First-principles data

| formula | symmetry | case | theory | remark | result |
|---|---|---|---|---|---|
| tetragonal SrTiO3 | I4/mcm | Ru on Ti's site, net spin 1 μB at charge -1 and 0 μB at charge -2 | HSE06 | depends on the cell's size; may include a distortion of the host itself; such values missed their lab check | Franck–Condon relaxation energy in charge state -1 after a vertical transition from charge state -2 0.64 eV; Huang–Rhys factor in charge state -1, starting from the geometry of charge state -2 12; effective phonon energy ħΩ in charge state -1, along the -1/-2 configuration coordinate 37 meV; Franck–Condon relaxation energy in charge state -2 after a vertical transition from charge state -1 0.63 eV; Huang–Rhys factor in charge state -2, starting from the geometry of charge state -1 12; effective phonon energy ħΩ in charge state -2, along the -1/-2 configuration coordinate 37 meV |
| N interstitial near the Si(001) interface with Si4O5N2 | - | 1.5 Å into the Si from interface 2, bonded to 3 Si at charge +1, bonded to 2 Si at charge -1, Fermi level at the VBM of Si, against N2 molecules | r2SCAN | one site in one model; includes a wider rearrangement of the stack; its rebonding leaves an atom further out short of a bond; not checked against measurements | formation energy (q = 0) -0.15 eV |
| H transfer from adsorbed SiH3CH3 to the Mo/Si-terminated tetragonal MoSi2(110) surface to give SiH2CH3* and H* | - | - | RPBE//rev-vdW-DF2 | not checked against measurements | Δ_rE for separately adsorbed species -0.01 eV |
| amorphous oxide of In and Zn in the atomic ratio 1:1 | - | Zn atom (bonded to 4 O at 1.92 to 2.04 Å), defect-free, quenched sample 5 | r2SCAN | such values missed their lab check; a learned potential made the glass | ⁶⁷Zn quadrupolar coupling constant C_Q 21.3 MHz; electric-field-gradient (EFG) asymmetry η 0.80 |
| bare Co(0001) | - | Cl atom (in Cl4W; bonded to W) of the adsorbed product of the step WCl5 → WCl4* + Cl*, coverage 1.19 per nm² | RPBE ΔSCF on r²SCAN+rVV10 geometries | not checked against measurements; the program warned about the relaxation's electronic state; the product may have lower forms | BE(Cl 2p3/2) + Φ(adsorbate-free surface) − BE(Cl 2p3/2, Cl bonded to H in HCl gas) -4.35 eV |
| a shorted capacitor of wurtzite AlN (0001) between Pt(111) electrodes | - | 8 cation planes thick, fcc Pt strained to fit the film, abrupt single-domain model, with 1/3 N removed for each outermost cation at its top interface, polarized toward the top interface, at the interface that the polarization points away from | r²SCAN+rVV10 | not checked against measurements; an electrode reconstructed | areal number density of film N to electrode Pt contacts 12.0 per nm²; shortest distance from a film nitrogen atom to an electrode platinum atom 2.17 angstrom; average length of interfacial contacts between N atoms of the film and Pt atoms of the electrode 2.18 angstrom; areal number density of film Al to electrode Pt contacts 28.0 per nm²; shortest distance from a film aluminum atom to an electrode platinum atom 2.75 angstrom; average length of interfacial contacts between Al atoms of the film and Pt atoms of the electrode 2.99 angstrom |
| the reaction N2H4* → NH2NH* + H* on Mo(110) precovered with 2.3 acac per nm² | - | 1.75 nm² cell, acac: acetylacetonate | optB88-vdW//rev-vdW-DF2 | the same calculation in rev-vdW-DF2 missed its lab check on clean surfaces' barriers; the layer has a lower arrangement that the search missed; any barrier to entering the layer is left out | apparent activation barrier, referenced to the gas-phase reactant -0.79 eV |
| non-crystalline Ti30W45N25 | - | melt-quenched, atoms at rest | PBEsol + Kubo-Greenwood | the same calculation in r2SCAN missed its lab check on glasses; its elements have begun to separate, so it may depend on the cell's size; a learned potential made the glass | ρ_0 173 μΩ·cm |
| cubic MgO | Fm-3m | Au_Mg, charge +1, spin 1, about Oh symmetry, nucleus: Au with 6 O at 2.17 Å, part of the defect and with the most spin | DD-PBE0 on HSE06 geometries | - | ∫(ρ↑ − ρ↓) dV over the atom's Voronoi cell 0.941 electrons |
| layered hexagonal AlN alloyed with Zn and Hf (16.7% and 16.7% of the cation sublattice, respectively), flat layers imposed | - | clamped to the wurtzite phase's (0001) plane at 0% biaxial strain, one quasi-random Al32Zn8Hf8N48 cell | r²SCAN+rVV10 | - | effective coordination number of aluminum 3.4; average bond length of Al 1.838 angstrom; effective coordination number of zinc 3.3; average bond length of Zn 1.939 angstrom; effective coordination number of hafnium 4.2; average bond length of Hf 2.027 angstrom |
| Pca2₁ ZrO2 with Ba on 3.12% and Nb on 6.25% of the cation sites | - | stress-free, one quasi-random Zr29Nb2BaO64 cell, uniform polarization reversal with the polar and spacer layers swapping roles | r2SCAN | not checked against measurements | polarization switching barrier 31.0 meV per formula unit; energy of the switched state relative to the initial state, with the dopant sites unchanged -1.3 meV per formula unit; P_sp (half the switching charge along c) 50.8 μC/cm² |
| clean (110) surface of tungsten | - | surface W atom (bonded to 10 W, and to O of the adsorbate; 0.1 Å above the adsorbate-free surface's top heavy atom; one of 4 alike) beside reacted BuPO3H2 (split into C4H10O2P (on W) and OH (on W)), coverage 0.67 per nm² | PBEsol ΔSCF on r²SCAN+rVV10 geometries | its lab check passed, but had no case like this; other products may be lower | W 4f7/2 core-level binding energy (CLBE, Fermi-level reference, aligned to one measured peak) 31.38 eV; E_B(W 4f7/2) − E_B(substrate W 4f7/2) -0.02 eV |